{"formula": "Sb₄O₅I₂", "sg": "P2₁/c, monoclinic", "xc": "r²SCAN+rVV10", "cell volume per atom [Å³/atom]": 22}